Calculated properties

r²SCAN gives Mg3PtAu (space group #69) a width of hyperbolic range of 0.00 eV and a mean interband ε2 from 800 to 2500 nm of 30.
r²SCAN gives NiCu (space group #51) a theoretical band gap of 0.0 eV.
HSE gives RbCuCl3 (space group #194) a theoretical least direct gap of 1.96 eV.
r²SCAN predicts that YRuSn3 (space group #107) has a reflectance (450 nm) of 52 %, a reflectance (550 nm) of 54 %, a reflectance (633 nm) of 55 % and a reflectance (650 nm) of 56 %.
r²SCAN predicts that RuAg2Zn5 (space group #139) has a wavelength (dip in reflectance) of 520 nm and a reflectance (dip in reflectance) of 44 %.
r²SCAN predicts that Np3Se4 (space group #220) has a wavelength (dip in reflectance) of 490 nm and a reflectance (dip in reflectance) of 24 %.
r²SCAN predicts that Y2Pd3Al (space group #194) has a mean Bader basin volume (Y) of 15.6 Å³, a mean Bader basin volume (Pd) of 23.2 Å³ and a mean Bader basin volume (Al) of 11.4 Å³.
r²SCAN predicts that Sr2Mg12In7 (space group #147) (remark: elastically unstable) has an elastic constant (C11) of 50.3 GPa, an elastic constant (C12) of 37.5 GPa, an elastic constant (C13) of 31.4 GPa, an elastic constant (C33) of 50.7 GPa, an elastic constant (C44) of 15.2 GPa and an elastic constant (C14) of -11.2 GPa.
HSE gives RbBe2PuCl8 (space group #148) a theoretical least direct gap of 3.63 eV.
r²SCAN predicts that CuMgRhF6 (space group #102) has a field gradient Vzz (Cu) of -2.02 ×10²¹ V/m², a field gradient's asymmetry (Cu) of 0.74, a quadrupole coupling size (Cu) of 10.8 MHz, a highest NQR line (Cu) of 5.85 MHz, a field gradient Vzz (Mg) of 0.72 ×10²¹ V/m² and a field gradient's asymmetry (Mg) of 0.36.
r²SCAN gives MgRh2Sb (space group #225) a unscreened plasma energy of free electrons of 4.89 eV, a lowest plasmon of 17.85 eV, a sunlight absorbed by an opaque piece of 49 %, a daylight through a 10 nm film of 33 % and a mean interband ε2 from 800 to 2500 nm of 18.
r²SCAN predicts that Ca2FeAuN (space group #123) has a mean Bader basin volume (Ca) of 13.1 Å³, a mean Bader basin volume (Fe) of 17.5 Å³, a mean Bader basin volume (Au) of 33.9 Å³ and a mean Bader basin volume (N) of 14.6 Å³.
r²SCAN predicts that Na4In3AlS8 (space group #166) has an electron mass (in the ab plane) of 0.35 m_e and an electron mass (along c) of 0.77 m_e.
r²SCAN predicts that Tl2CrNpO8 (space group Cmmm) has a distance to the next valence band of its spin of 0.45 eV.
r²SCAN gives Ba2Mg4Ge3Bi (space group #115) a mean Bader basin volume (Ba) of 29.1 Å³, a mean Bader basin volume (Mg) of 7.9 Å³, a mean Bader basin volume (Ge) of 44.1 Å³ and a mean Bader basin volume (Bi) of 41.8 Å³.
r²SCAN predicts that La2Ir2In (space group #127) has a unscreened plasma energy of free electrons of 3.11 eV, a least unscreened plasma energy over polarisations of 2.72 eV, a lowest plasmon of 12.89 eV, a plasmonic quality −ε1/ε2 at 633 nm of 0.12, a sunlight absorbed by an opaque piece of 40 % and a daylight through a 10 nm film of 21 %.
r²SCAN predicts that Gd4TiO4Se4 (space group #12) has a bulk modulus of 78 GPa.
r2SCAN+rVV10 shifted to the HSE06 gap gives C14H17NO3S (space group P21) an onset of direct absorption at 1 per μm of 5.24 eV, a theoretical onset above band gap of 0.02 eV, an onset of direct absorption at 10 per μm of 5.35 eV, a direct absorption at 589 nm of 0.00 per μm and an efficiency of an ideal solar cell 0.5 μm thick by direct absorption of 0.0 %.
r²SCAN predicts that Sc2Ru5AlB2 (space group P4/mbm) has an energy of formation of -0.6 eV/atom.
r²SCAN predicts that V2PtC (space group #166) has an electrons per atom (filled shells, V 3d) of 3.9, a band centre from the Fermi level (filled shells, V 3d) of -2.85 eV, an electrons per atom (filled shells, Pt 5d) of 8.9, a band centre from the Fermi level (filled shells, Pt 5d) of -3.90 eV, an electrons per atom (filled shells, C 2p) of 3.3 and a band centre from the Fermi level (filled shells, C 2p) of -4.83 eV.
r2SCAN+rVV10 shifted to the HSE06 gap predicts that BaSn2S3 (space group #11) has a refractive index at 589 nm (at 9° from c) of 3.24, a refractive index at 589 nm (nearly perpendicular to the bc plane) of 3.32 and a refractive index at 589 nm (along b) of 3.41.
r2SCAN+rVV10 gives Cs3Np3SnS8 (space group #166) a nearest neighbours (Sn–S) of 2.72 Å, a nearest neighbours (Np–S) of 2.78 Å and a nearest neighbours (Cs–S) of 3.48 Å.
r2SCAN+rVV10 predicts that Ba3Te2Se (space group #71) has a theoretical band gap of 1.9 eV.
r²SCAN gives Zr3TiAl8 (space group #160) an interband ε2 (3 eV) of 17 and an interband ε2 (5 eV) of 13.
r²SCAN gives Hf3Co2Zn (space group #123) a nearest neighbours (Hf–Co) of 2.74 Å and a nearest neighbours (Hf–Zn) of 2.84 Å.
r2SCAN shifted to the HSE06 gap predicts that zircon-type ThSiO4 has an onset of direct absorption at 1 per μm of 7.01 eV, a theoretical onset above band gap of 0.08 eV, an onset of direct absorption at 10 per μm of 7.17 eV, a direct absorption at 589 nm of 0.00 per μm and an efficiency of an ideal solar cell 0.5 μm thick by direct absorption of 0.0 %.
r²SCAN gives YGa2Ge2 (space group #164) (remark: metallic, and in good metals electrons carry most of the heat) an electronic thermal conductivity by Wiedemann Franz at 300 K of 30 W/(m K), a bulk over shear modulus of 2.19, a longitudinal sound speed of 4.46 km/s, a transverse sound speed of 2.37 km/s, a mean sound speed of 2.65 km/s, a Debye temperature of 286 K and a minimum lattice thermal conductivity of 0.67 W/(m K).
r2SCAN+rVV10 gives CsRbPdI4 (space group #47) an electron density of states mass of 1.1 m_e, an effective density of conduction states at 300 K of 3.1e+19 per cm³, a distance to the next conduction band of 3.72 eV, a hole mass of 1.0 m_e, a hole density of states mass of 1.4 m_e and an effective density of valence states at 300 K of 4.3e+19 per cm³.
r²SCAN predicts that Ba6In2O (space group #225) has a states at the Fermi level per eV per atom of its element (Ba 5d) of 0.78, a states at the Fermi level per eV per atom of its element (In 5s) of 0.017, a states at the Fermi level per eV per atom of its element (In 5p) of 1.93 and a states at the Fermi level per eV per atom of its element (O 2p) of 0.012.
HSE predicts that C8H10Br2N6O2Zn (space group #2) has a theoretical least direct gap of 4.52 eV and a theoretical band gap with spin-orbit coupling of 4.49 eV.
r²SCAN predicts that Rh7Si (space group Fm-3m) has a bulk modulus of 274 GPa.
r²SCAN gives Co2IrGa3 (space group #123) a unscreened plasma energy of free electrons of 4.52 eV, a least unscreened plasma energy over polarisations of 3.37 eV, a lowest plasmon of 20.09 eV, a sunlight absorbed by an opaque piece of 47 %, a daylight through a 10 nm film of 29 % and a width of hyperbolic range of 0.00 eV.